Computed values

| Formula | Symmetry | Case | Method | Energy of the cheapest swap of Co and Cu [eV] |
|---|---|---|---|---|
| CoCu2SiO5 | No. 12 | elements: Co and Cu | r²SCAN+U | 0.26 |